First-principles data

rev-vdW-DF2 run on (10-10)-oriented ZrN surface in P63/mmc, No. 194, 13.8 Å thick (remark: doubtful: it includes the strain energy of another functional's geometry) finished: surface formation energy = 2.42 J/m2
PBE run on (110)-oriented rock-salt YN surface in Fm-3m, No. 225, 20.8 Å thick finished: surface formation energy = 2.14 J/m2
PET-OMat-S (machine-learned potential) run on (11-20)-oriented TaCo2Cu surface in P3m1, No. 156, 8.0 Å thick finished: surface formation energy = 1.50 J/m2
revPBE run on (110)-oriented rock-salt PbTe surface in Fm-3m, No. 225, 11.6 Å thick (remark: doubtful: it includes the strain energy of another functional's geometry) finished: surface formation energy = 0.26 J/m2
PET-OMAD-S (machine-learned potential) run on (010)-oriented Si2GeC surface in Cm, No. 8, 3.4 Å thick finished: surface formation energy = 0.78 J/m2
SevenNet-0 (machine-learned potential) run on (001)-oriented B1 LiH surface, 4.0 Å thick finished: surface formation energy = 0.19 J/m2
PBE run on RhGe in Pnma, (001) surface, 6.5 Å film (remark: doubtful: it includes the strain energy of another functional's geometry) finished: surface formation energy = 1.53 J/m2
PBEsol run on KF in Fm-3m, (110) surface, 3.8 Å film finished: surface formation energy = 0.37 J/m2
PET-OMAD-S+D3(BJ) (machine-learned potential) run on (010)-oriented Ba2Sn surface in Pnma, No. 62, 11.4 Å thick finished: surface formation energy = 0.66 J/m2
MACE-MPA-0 (machine-learned potential) run on (10-10)-oriented MnPtTe2 surface in P-3m1, No. 164, 3.7 Å thick finished: surface formation energy = 0.27 J/m2
r2SCAN run on argutite (GeO2), (100) surface plane, 6.7 Å thick (remark: doubtful: it includes the strain energy of another functional's geometry) finished: surface formation energy = 1.23 J/m2
WC run on (100)-oriented BeO surface in P42/mnm, No. 136, 11.5 Å thick (remark: doubtful: it includes the strain energy of another functional's geometry) finished: surface formation energy = 1.39 J/m2